crystal; space group; system; functional; result
cubic FeIr₃; Pm3̄m; -; r2SCAN; "D(E) averaged from about 0.2 eV below to about 0.2 eV above E_F 0.847 states/eV per atom; mean Fermi speed 4.206 10⁵ m/s; spin polarisation in the vicinity of the Fermi level 23.50 %; arithmetic mean of the Voigt and Reuss shear moduli 155.8 GPa; modulus of elasticity (Hill average) 400.7 GPa; elastic constant C11 443.5 GPa"
orthorhombic FePtNi; Amm2; -; TM; "D(E) averaged from about 0.2 eV below to about 0.2 eV above E_F 0.689 states/eV per atom; spin polarisation in the vicinity of the Fermi level -59.25 %; largest single-site spin moment (m_max) 2.933 μ_B"
Zr2Ag2Tl3Sn; Fmmm; -; LDA; D(E) averaged from about 0.2 eV below to about 0.2 eV above E_F 0.433 states/eV per atom
monoclinic Mo₄WAl; C2/m; biaxial ε_∥ = -2%, (001) plane; LDA; D(E) averaged from about 0.2 eV below to about 0.2 eV above E_F 0.557 states/eV per atom
cubic Ca₆Al₂O; Fm3̄m; -; vdW-DF3-opt1; D(E) averaged from about 0.2 eV below to about 0.2 eV above E_F 1.097 states/eV per atom
tetragonal BaYCrNiO₅; P4mm; -; PBEsol; "D(E) averaged from about 0.2 eV below to about 0.2 eV above E_F 0.469 states/eV per atom; spin polarisation in the vicinity of the Fermi level 72.77 %; largest single-site spin moment (m_max) 2.259 μ_B"
cubic Fe₂MnNi; Fm3̄m; -; PBEsol; "D(E) averaged from about 0.2 eV below to about 0.2 eV above E_F 2.050 states/eV per atom; mean Fermi speed 1.517 10⁵ m/s; spin polarisation in the vicinity of the Fermi level -17.02 %; arithmetic mean of the Voigt and Reuss shear moduli 45.46 GPa; modulus of elasticity (Hill average) 125.6 GPa; elastic constant C11 180.6 GPa"
tetragonal RuCu₄Ag₄; I4/mmm; -; r2SCAN+rVV10; "D(E) averaged from about 0.2 eV below to about 0.2 eV above E_F 0.436 states/eV per atom; spin polarisation in the vicinity of the Fermi level -37.24 %; largest single-site spin moment (m_max) 1.504 μ_B"
orthorhombic AuBi; Cmmm; constrained to the AuIn lattice; PBEsol+SOC; "D(E) averaged from about 0.2 eV below to about 0.2 eV above E_F 0.346 states/eV per atom; mean Fermi speed 11.32 10⁵ m/s"
cubic Mn₂FeAs; F4̄3m; +1% strain along [111], no Poisson relaxation; PBEsol; "D(E) averaged from about 0.2 eV below to about 0.2 eV above E_F 0.781 states/eV per atom; mean Fermi speed 1.662 10⁵ m/s; spin polarisation in the vicinity of the Fermi level 96.81 %; largest single-site spin moment (m_max) 2.644 μ_B; E_strained − E_unstrained 1.296 meV atom⁻¹; uniaxial stress σ (positive in tension) 3.806 GPa"
3R-TaSe₂; -; at 8 GPa; rev-vdW-DF2; "D(E) averaged from about 0.2 eV below to about 0.2 eV above E_F 0.764 states/eV per atom; mean Fermi speed 2.954 10⁵ m/s"
tetragonal BaZnSb₂; I4/mmm; -; LDA; D(E) averaged from about 0.2 eV below to about 0.2 eV above E_F 0.159 states/eV per atom
TiMoReS6; P3m1; at 4 GPa; LDA; "D(E) averaged from about 0.2 eV below to about 0.2 eV above E_F 0.548 states/eV per atom; largest single-site spin moment (m_max) 0.000 μ_B"
tetragonal SrNiMnGe₂; I4̄m2; constrained to the SrPdMnGe₂ lattice; SCAN; "D(E) averaged from about 0.2 eV below to about 0.2 eV above E_F 0.416 states/eV per atom; spin polarisation in the vicinity of the Fermi level 35.87 %; largest single-site spin moment (m_max) 3.466 μ_B"
antiperovskite FeCo₃N; -; +1.2% uniaxial deformation along [110]; PBEsol; "D(E) averaged from about 0.2 eV below to about 0.2 eV above E_F 0.807 states/eV per atom; spin polarisation in the vicinity of the Fermi level -68.74 %; largest single-site spin moment (m_max) 3.039 μ_B; E_MCA (positive: easy axis, negative: easy plane) 0.005 meV atom⁻¹; K_u 0.077 MJ/m³; local orbital moment on the most magnetic species 0.079 μ_B"
tetragonal RbAgBr₃; I4/m; -; MS-PBEl; D(E) averaged from about 0.2 eV below to about 0.2 eV above E_F 0.215 states/eV per atom
Ta4Pd; I4/m; at 5 GPa; PBEsol; D(E) averaged from about 0.2 eV below to about 0.2 eV above E_F 0.871 states/eV per atom
rutile VO₂; P4₂/mnm; +2.4% uniaxial deformation along [110]; PBEsol+SOC; "D(E) averaged from about 0.2 eV below to about 0.2 eV above E_F 0.533 states/eV per atom; largest single-site spin moment (m_max) 1.062 μ_B; magnitude of the largest atomic orbital magnetic moment 0.024 μ_B"
SrLaRu2Pb2; P4mm; on the lattice of SrLaRu2Ge2; AM05+SOC; D(E) averaged from about 0.2 eV below to about 0.2 eV above E_F 0.941 states/eV per atom
PaAsTe; P4/nmm; -; r2SCAN; D(E) averaged from about 0.2 eV below to about 0.2 eV above E_F 0.748 states/eV per atom
orthorhombic Zr₃Se; Cmcm; constrained to the Ti₃Se lattice; r2SCAN; "D(E) averaged from about 0.2 eV below to about 0.2 eV above E_F 0.518 states/eV per atom; arithmetic mean of the Voigt and Reuss shear moduli 91.61 GPa; modulus of elasticity (Hill average) 245.9 GPa; Voigt-Reuss-Hill Poisson ratio ν_VRH 0.342; v_L (polycrystal) 6.518 km s⁻¹; isotropic aggregate V_S 3.192 km s⁻¹"
Mg4Ce2PtCu; Amm2; +3.38% shear strain between [100] and [010]; PBEsol; "D(E) averaged from about 0.2 eV below to about 0.2 eV above E_F 2.606 states/eV per atom; spin polarisation in the vicinity of the Fermi level 70.72 %; largest single-site spin moment (m_max) 0.740 μ_B; E_strained − E_unstrained 4.324 meV atom⁻¹; shearing stress (τ) 1.890 GPa"
trigonal MgLaNi₂Ga₂; P3̄m1; biaxial ε_∥ = +2.4%, (0001) plane; LDA; "D(E) averaged from about 0.2 eV below to about 0.2 eV above E_F 0.634 states/eV per atom; average in-plane stress (tensile positive) 4.862 GPa"
hexagonal SrCuGe; P6₃/mmc; -; MS0; D(E) averaged from about 0.2 eV below to about 0.2 eV above E_F 0.616 states/eV per atom